## titanium aluminum antimonide (TiAlSb2) (space group P-4m2)
TPSS results
density of electronic states g(E) within roughly 0.2 eV on either side of the Fermi level: 0.813 states/eV per atom
⟨vF⟩: 1.697 10⁵ m/s
near-EF spin polarization: 96.96 %
largest atomic spin magnetic moment: 0.874 μB

## titanium niobium carbide (Ti3NbC4) (space group P-43m)
r2SCAN+SOC results
density of electronic states g(E) within roughly 0.2 eV on either side of the Fermi level: 0.407 states/eV per atom

## Ti-Rh compound Ti2Rh (space group I4/mcm), lattice fixed to that of Zr2Rh
DFT-PBEsol results
density of electronic states g(E) within roughly 0.2 eV on either side of the Fermi level: 1.599 states/eV per atom

## CaCu5-type LaNi5 (space group P6/mmm), -0.8% biaxial strain in the (0001) plane
PW91 results
density of electronic states g(E) within roughly 0.2 eV on either side of the Fermi level: 0.930 states/eV per atom
near-EF spin polarization: -33.93 %
largest atomic spin magnetic moment: 0.333 μB

## L10 AuAg (space group P4/mmm), +3% uniaxial strain along [100]
DFT-PBE results
density of electronic states g(E) within roughly 0.2 eV on either side of the Fermi level: 0.295 states/eV per atom
⟨vF⟩: 12.50 10⁵ m/s
E(ε) − E(0): 2.490 meV/atom
uniaxial stress (tension positive): 1.555 GPa

## YPSe2Te2 (space group P-6m2)
r2SCAN+SOC results
density of electronic states g(E) within roughly 0.2 eV on either side of the Fermi level: 0.385 states/eV per atom

## Ag-Cu-Sn compound Ag3Cu3Sn2 (space group Amm2)
DFT-PBE results
density of electronic states g(E) within roughly 0.2 eV on either side of the Fermi level: 0.298 states/eV per atom

## Ni6BSi2 (space group P-62m), +0.75% [1-100]/[11-20] shear strain
DFT-PBE results
density of electronic states g(E) within roughly 0.2 eV on either side of the Fermi level: 0.441 states/eV per atom
E(ε) − E(0): 0.159 meV/atom
τ_shear: 0.627 GPa

## Cu-Ni-Sn compound Cu2NiSn (space group Cmcm), (001)-plane biaxial strain: +1%, cell clamped out of plane
DFT-PBE results
density of electronic states g(E) within roughly 0.2 eV on either side of the Fermi level: 0.479 states/eV per atom
E(ε) − E(0): 2.025 meV/atom
mean in-plane normal stress in the tension-positive convention: 2.572 GPa

## ruthenium niobium oxide (RuNbO4) (space group Cmmm), +2.25% [001]/[010] shear strain
AM05 results
density of electronic states g(E) within roughly 0.2 eV on either side of the Fermi level: 0.631 states/eV per atom
near-EF spin polarization: -39.55 %
largest atomic spin magnetic moment: 0.504 μB

## Ca-Ag-Ga compound Ca2Ag3Ga3 (space group Pm), +1.5% (010) biaxial strain
vdW-DF2 results
density of electronic states g(E) within roughly 0.2 eV on either side of the Fermi level: 0.496 states/eV per atom

## Mo-Rh compound Mo2Rh3 (space group P-3m1), under an applied pressure of 5 GPa
DFT-PBE results
density of electronic states g(E) within roughly 0.2 eV on either side of the Fermi level: 1.248 states/eV per atom